Computed values

- ringwoodite (Mg2SiO4), uniaxially strained by +0.8% along [001]: WC conduction-band effective mass 0.38 m_e
- fluorite CdF2 (space group Fm-3m, cubic), 3 GPa: GGA-PBEsol conduction-band effective mass 0.37 m_e; vs lab value: CdF2 (Fm-3m) at ambient pressure: electron mass 0.4 m_e